DFT results

Calculations on the reaction Ru(dmbd)* + O* → Ru(CH3C(CH)C(CH2)CH3)* + OH* on Ru(0001) (dmbd: 2,3-dimethylbutadiene) with rev-vdW-DF2 (remark: this method missed its lab check) yield an activation barrier from the separately adsorbed reactants of 1.68 eV.
Calculations on the reaction acac* + HI* → Hacac* + I* on Mo(110) (Hacac: acetylacetone (enol), acac: acetylacetonate) with optB88-vdW//rev-vdW-DF2 (remark: the same calculation in rev-vdW-DF2 missed its lab check) yield an activation barrier from the separately adsorbed reactants of 0.06 eV.